Formula; Space group; System; Method; Remark; Result
SnCdSe₂; P4/mmm; -; r2SCAN meta-GGA; -; "electronic density of states near the Fermi level (within about 0.2 eV) 0.170 states/eV per atom; mean magnitude of the group velocity on the Fermi surface 7.579 10⁵ m/s"
PtV₂Se₆; C2/m; free-standing 2D crystal, 2-layer stack; HSE06+D3(BJ); -; "electronic density of states near the Fermi level (within about 0.2 eV) 0.187 states/eV per atom; spin polarization around the Fermi energy 73.38 %; maximum local spin moment 1.460 Bohr magnetons"
WRu₃Al₂; P4/mmm; -; DFT (PBEsol); -; "electronic density of states near the Fermi level (within about 0.2 eV) 0.573 states/eV per atom; VRH shear modulus G 110.5 GPa; Hill-averaged Young's modulus 288.4 GPa; stiffness matrix element C11 342.8 GPa; stiffness matrix element C12 173.1 GPa; stiffness matrix element C13 204.3 GPa"
AuBi; -; (110)-cut slab, approximately 10 Å thick, with Cu on the outermost Au sites; HISS+SOC; doubtful; electronic density of states near the Fermi level (within about 0.2 eV) 0.468 states/eV per atom
ScHfZn₂; Fm3̄m; (110) surface plane, 9.3 Å thick layer; DFT (PBEsol); -; electronic density of states near the Fermi level (within about 0.2 eV) 0.984 states/eV per atom
WRh₂Co; -; (100)-cut slab, approximately 8 Å in thickness, {0001}-oriented in the parent hexagonal frame, iridium in place of the outermost cobalt; GAM; -; "electronic density of states near the Fermi level (within about 0.2 eV) 0.823 states/eV per atom; spin polarization around the Fermi energy -21.82 %; maximum local spin moment 1.424 Bohr magnetons"
HfPtCuIn; F4̄3m; (110) surface plane, 9.1 Å thick layer; HSEsol+SOC; doubtful; electronic density of states near the Fermi level (within about 0.2 eV) 0.334 states/eV per atom
Y₂RhGa₃; -; (101̄0)-cut slab, approximately 14 Å thick, indexed in the ordered unit cell, with In on the outermost Ga sites; HSE06 hybrid DFT; -; electronic density of states near the Fermi level (within about 0.2 eV) 0.335 states/eV per atom
CoNiB; Fdd2; (010) surface plane, 9.2 Å thick layer; HSEsol; -; electronic density of states near the Fermi level (within about 0.2 eV) 0.411 states/eV per atom
Ti₂Mo₂N₃; I4/mmm; (100) surface plane, 6.3 Å thick layer; HSE06 hybrid DFT; -; electronic density of states near the Fermi level (within about 0.2 eV) 0.387 states/eV per atom
ZrCuGeAs; P4/nmm; -; DFT (PBEsol); -; electronic density of states near the Fermi level (within about 0.2 eV) 0.145 states/eV per atom
BaBi₃; Pm3̄m; (311) surface plane, 4.6 Å thick layer; HSE06 hybrid DFT; -; electronic density of states near the Fermi level (within about 0.2 eV) 0.441 states/eV per atom
PtNi₃Cu₂Al₄; P3m1; (112̄0) surface plane, 4.0 Å thick layer; HSE06 hybrid DFT; -; electronic density of states near the Fermi level (within about 0.2 eV) 0.397 states/eV per atom
SrScSn; P4/nmm; (100) surface plane, 11.9 Å thick layer; DFT-LDA; -; electronic density of states near the Fermi level (within about 0.2 eV) 1.471 states/eV per atom
Nb2Pd; I4/mcm; (101) surface, 6.0 Å film; BEEF-vdW; -; electronic density of states near the Fermi level (within about 0.2 eV) 1.085 states/eV per atom
ZrAu2; I4/mmm; (110) surface, 7.5 Å film; r2SCAN meta-GGA; -; electronic density of states near the Fermi level (within about 0.2 eV) 0.536 states/eV per atom
CrB-type YGe; Cmcm; -; DFT (PBEsol); -; "electronic density of states near the Fermi level (within about 0.2 eV) 0.488 states/eV per atom; mean magnitude of the group velocity on the Fermi surface 4.775 10⁵ m/s"
Zr2ZnIn; I4/mmm; (100) surface, 10.8 Å film; r²SCAN+SOC; -; electronic density of states near the Fermi level (within about 0.2 eV) 0.956 states/eV per atom
CaCu4Zn2; I4/mmm; (101) surface, 11.7 Å film; HSE12s; doubtful; electronic density of states near the Fermi level (within about 0.2 eV) 0.254 states/eV per atom
CoFe; Cmme; (010) surface plane, 4.0 Å thick layer; DFT (PBEsol); doubtful; electronic density of states near the Fermi level (within about 0.2 eV) 0.944 states/eV per atom
GeSeTe; P3m1; sheet, 4 layers; rev-vdW-DF2; -; electronic density of states near the Fermi level (within about 0.2 eV) 0.714 states/eV per atom
Zr₃Rh₂AuAl₃; P6̄2m; (101̄0) surface plane, 12.5 Å thick layer; MS-B86bl; -; electronic density of states near the Fermi level (within about 0.2 eV) 0.617 states/eV per atom
SrZn₂Sn₂; P2₁/m; -; HSE06 hybrid DFT; -; electronic density of states near the Fermi level (within about 0.2 eV) 0.161 states/eV per atom
YRhPdIn; F4̄3m; -; MGGAC; -; "electronic density of states near the Fermi level (within about 0.2 eV) 0.654 states/eV per atom; mean magnitude of the group velocity on the Fermi surface 4.950 10⁵ m/s"
Zr₂V₃Pt; P6₃/mmc; (101̄0) surface plane, 8.8 Å thick layer; HSE06 hybrid DFT; -; electronic density of states near the Fermi level (within about 0.2 eV) 0.723 states/eV per atom
La₄InTe₃; I4/mmm; (100) surface plane, 12.8 Å thick layer; HSE12; -; electronic density of states near the Fermi level (within about 0.2 eV) 0.291 states/eV per atom
ZnInGeAs₃; Cm; -; SOGGA; -; electronic density of states near the Fermi level (within about 0.2 eV) 0.041 states/eV per atom
MgPdGa; I4mm; (100) surface plane, 4.9 Å thick layer; rMS-RPBEl; doubtful; electronic density of states near the Fermi level (within about 0.2 eV) 0.474 states/eV per atom
LaCuAlSi2; I-4m2; -; WC; -; electronic density of states near the Fermi level (within about 0.2 eV) 0.423 states/eV per atom
Cr8Co; I4/mmm; -; r2SCAN meta-GGA; -; "electronic density of states near the Fermi level (within about 0.2 eV) 0.786 states/eV per atom; spin polarization around the Fermi energy 17.96 %; maximum local spin moment 1.721 Bohr magnetons"
NiSn₂; Pnma; (010) surface plane, 8.0 Å thick layer; OFR2; -; electronic density of states near the Fermi level (within about 0.2 eV) 0.586 states/eV per atom
La₂Pd₆B; P3̄m1; -; r2SCAN meta-GGA; -; electronic density of states near the Fermi level (within about 0.2 eV) 0.262 states/eV per atom